First-principles data

| crystal | system | functional | lattice parameter a [Å] | b-axis length [Å] | average nearest-neighbor distance [Å] | distance between the outermost atomic planes [Å] | minimum distance from P to its nearest neighbors [Å] | maximum distance from P to its first-shell neighbors [Å] |
|---|---|---|---|---|---|---|---|---|
| AgBP2S6 | sheet | PBE | 5.547 | 12.21 | 2.047 | 3.573 | 1.979 | 2.191 |